crystal & space group & system & functional & remark & result & measured \\
\hline
CdMnCl4 & C2/m & sheet, 1 layer & rev-vdW-DF2 & doubtful & hole effective mass mh* harmonically averaged over directions 1.452 mₑ & - \\
BiSbTe3 & P2/m & 2D slab, 2L & PBE+D3(BJ) & - & hole effective mass mh* harmonically averaged over directions 0.227 mₑ & - \\
BiSbI6 & R3 & - & r2SCAN+rVV10 & - & hole effective mass mh* harmonically averaged over directions 1.352 mₑ & - \\
Sb2Te3 & Pnma & - & PBE+D3 & - & hole effective mass mh* harmonically averaged over directions 0.948 mₑ & Sb2Te3 (R-3m): hole mass = 0.34 m_e (lower valence band, pocket principal axis m2) \\
NbO8Sc2Ta & P2 & - & RPBE & - & hole effective mass mh* harmonically averaged over directions 2.622 mₑ; energy of mixing ΔE_mix (reference states: ScTaO4 and ScNbO4, both in space group P2/c) -0.091 meV atom⁻¹ & - \\
Cd3K4O6Zn & P1 & - & PBE+D3(BJ) & - & hole effective mass mh* harmonically averaged over directions 0.687 mₑ; energy of mixing ΔE_mix (reference states: K2Cd2O3 and K2Zn2O3, both in space group P21/c) 2.549 meV atom⁻¹ & - \\
MoSe3TeW & - & 2D slab & GLLB-SC & - & hole effective mass mh* harmonically averaged over directions 0.528 mₑ & - \\
ordered Sn0.5Si0.5O2 & P2 & - & DFT-PBE & doubtful & hole effective mass mh* harmonically averaged over directions 5.936 mₑ & - \\
MoSeTe & P63mc & 2D slab, 2L & DFT (LDA) & - & hole effective mass mh* harmonically averaged over directions 1.179 mₑ & - \\
2H-SnS2 & P-3m1 & sheet, 2 layers & revPBE+D3(BJ) & doubtful: differences from other cells or methods may come from unequal k-meshes, smearings or other settings & hole effective mass mh* harmonically averaged over directions 1.074 mₑ & - \\
Hf3ZrSeS7 & - & sheet & GLLB-SC & - & hole effective mass mh* harmonically averaged over directions 0.297 mₑ & - \\
AlGaInS6Sc & Cm & - & DFT-PBEsol & - & hole effective mass mh* harmonically averaged over directions 0.584 mₑ & - \\